Simulation summary

Calculations on AlGaS$_{2}$Te in Cc with DFT (PBEsol) yield a relative energy vs. Pmm2 ordering of 0.198 meV/atom. Calculations on ordered Mg$_{0.5}$Hg$_{0.25}$Zn$_{0.25}$Se$_{0.25}$Te$_{0.75}$ in Amm2 with DFT (PBEsol) yield a relative energy vs. Pmm2 ordering of -22.96 meV/atom. With r²SCAN+SOC, we obtain for Cu$_{4}$In$_{3}$Bi in C2/c (remark: doubtful: it includes the strain energy of another functional's geometry) a relative energy vs. Pmm2 ordering of -1.924 meV/atom. With vdW-DF, we obtain for MoCu$_{3}$RuNi$_{3}$ in Cm (remark: doubtful: it includes the strain energy of another functional's geometry) a relative energy vs. Pmm2 ordering of -69.62 meV/atom. With SevenNet-0 (machine-learned potential), we obtain for ordered Zn$_{0.75}$Hg$_{0.25}$Se in Fmm2 (Aem2 ordering) a relative energy vs. Pmm2 ordering of -0.761 meV/atom. Calculations on ordered InAs$_{0.25}$Sb$_{0.75}$ in Amm2 with hybrid DFT (HSE06) (remark: doubtful: it includes the strain energy of another functional's geometry) yield a relative energy vs. Pmm2 ordering of 3.798 meV/atom.